Computed values

trigonal Co2Ir2Ru (P-3m1, #164) by r2SCAN → mean density of states in a window of roughly ±0.2 eV centred on EF 0.808 states/eV per atom, near-EF spin polarization -8.15 %, highest spin moment of any atom 1.990 μ_B
cubic CoRuZrSc (F-43m, #216), (110)-oriented surface, 8.9 Å slab by HSE06 → calculated VBM–CBM gap 0.00 eV
YSc2Pt9 (P4/mmm) by r2SCAN → mean density of states in a window of roughly ±0.4 eV centred on EF 0.622 states/eV per atom
rhombohedral AlCr3Zn2Se8 (R-3m, #166), neutral interstitial copper (Cu_i), cell size N_atoms = 28 by r2SCAN → max. displacement of host atoms 0.311 Å
orthorhombic SnTiS4 (Imma, #74), (110)-oriented surface, 7.5 Å slab by PBEsol → E_vac − E_VBM 6.10 eV
orthorhombic Zn2Hg2CdSe5 (F222, #22), antimony-on-selenium substitution (SbSe) (next to 2 Hg and 2 Zn), substituted fraction x = 1/15 by HSE06 → calculated max. energy gap near EF 0.570 eV, calculated occupied-unoccupied gap 0.000 eV
cubic Ir3Fe (Pm-3m, #221), indium-on-iron substitution (InFe), substituted fraction x = 1/8 by PBEsol (remark: doubtful: differences from other cells or methods may come from unequal k-meshes, smearings or other settings) → mean density of states in a window of roughly ±0.4 eV centred on EF 1.121 states/eV per atom, near-EF spin polarization 16.47 %, total spin magnetic moment of the cell 11.7 μ_B, highest spin moment of any atom 2.492 μ_B
TaWSe3Te (P-6m2) by HSE06 → mean density of states in a window of roughly ±0.4 eV centred on EF 0.303 states/eV per atom
Y2TiNbSi2 (P-4m2), neutral Ti vacancy, 24-atom cell by HSE06 (remark: doubtful: the cells may be in different spin or electronic states, so their differences needn't come from the stated change) → near-EF spin polarization 19.31 %, total spin magnetic moment of the cell 0.253 μ_B
MgGeN2 (I-42d), (110) surface, 8.3 Å film by HSE06 → mean distance to the closest neighbouring atom 1.869 Å, slab thickness between the outermost nuclei 6.925 Å, separation of the closest pair of atoms 1.730 Å
monoclinic PdNiCo8Fe3 (Cm, #8) by PBEsol → volume per atom 11.0 Å³ per atom
cubic Zn2Mo3N (P4132, #213), (001)-oriented surface, 10.1 Å slab by LDA (remark: doubtful: it includes the strain energy of another functional's geometry) → E_surf 2.84 J/m^2